{"compound": "Hg2SnSiAs4", "space_group": "I-4, tetragonal", "system": "under biaxial strain of +2% in the (001) plane", "method": "Hartree-Fock+SOC", "volume [Å^3/atom]": 27.5}